Compound  Space group  Method  Y 4d PDOS per atom integrated over occupied states  Ge 4s PDOS per atom integrated over occupied states  Centre of gravity of the occupied Ge 4s states with respect to the top of the valence band [eV]  Ge 4p PDOS per atom integrated over occupied states  Cl 3p PDOS per atom integrated over occupied states  Centre of gravity of the occupied Cl 3p states with respect to the top of the valence band [eV]
YNaGeCl6  P-31c  r²SCAN+rVV10  1.6  2.0  -5.23  1.5  5.5  -2.25